| Compound | System | Method | Remark | Result |
|---|---|---|---|---|
| bare TiN(100) | reaction 2 PC4H10O3* → PC4H10O2* + PC4H9O3* + HO* at a full inhibitor layer of butylphosphonic acid (bound by BuPO3H2 → PC4H10O3* + ½ H2; 5.6 per nm²), 1.78 nm² cell | RPBE//r2SCAN+rVV10 | r2SCAN+rVV10 missed its lab check on layers' densities and losses; other bonds change too; the products may lie far above their lowest places | reaction energy (to the adsorbed products) 2.86 eV |
| clean W(110) | reaction [C6H6N]* + TaCl5 → Cl* + [C6H6N]TaCl4* at a full inhibitor layer of aniline (bound by aniline → C6H6N* + ½ H2; 2.7 per nm²), 1.48 nm² surface unit cell | optB88-vdW//r2SCAN+rVV10 | not checked against measurements | reaction energy (from the separated reactants to the adsorbed products) -1.18 eV |
| amorphous HfO2 with 6.7 OH per nm² | reaction [C2H3O2]* + Hf(NO3)4 → NO3* + [C2H3O2]Hf(NO3)3* at a full inhibitor layer of acetic acid (bound by AcOH + OH* → C2H3O2* + H2O; 6.7 per nm²), less one molecule per cell,, 1.19 nm² cell | ωB97M-V//r2SCAN+rVV10 | not checked against measurements; one patch of a glass that a learned potential made | reaction energy (from the separated reactants to the adsorbed products) -0.81 eV |
| amorphous SiO2 with 4.1×10¹⁴ OH/cm² | reaction O-H* + Hf(NMe2)4 → O-Hf(NMe2)3* + HNMe2 (Hf(NMe2)4 = tetrakis(dimethylamido)hafnium) at a full inhibitor layer of (dimethylamino)dimethyl(octyl)silane (bound by SiMe2(nOct)(NMe2) + H* → SiC10H23* + C2H7N; 2.8 per nm²), 1.45 nm² surface unit cell | r2SCAN+rVV10 | not checked against measurements; one patch of a glass that a learned potential made; the slab has a lower form | reaction energy (from the separated reactants to the adsorbed products) 1.65 eV |
| bare Cu(111) | reaction C4H7O2* → C4H7O* + O* at a full inhibitor layer of butanoic acid (bound by nPrCOOH → C4H7O2* + ½ H2; 6.1 per nm²), 1.48 nm² cell | rev-vdW-DF2//r2SCAN+rVV10 | r2SCAN+rVV10 missed its lab check on layers' densities and losses; the products may lie far above their lowest places | reaction energy (to the adsorbed products) 1.84 eV |
| clean Ru(0001) | reaction Ru(tmm)(CO)3 → Ru(tmm)(CO)3* (between the inhibitors; Ru(tmm)(CO)3 = tricarbonyl(trimethylenemethane)ruthenium) at a full inhibitor layer of acetone (bound by acetone → C3H5O* + ½ H2; 4.4 per nm²), less one molecule per cell,, 1.57 nm² surface unit cell | optB88-vdW//r2SCAN+rVV10 | not checked against measurements; the inhibitors move aside, over an unknown barrier | reaction energy (from the separated reactants to the adsorbed products) -2.27 eV |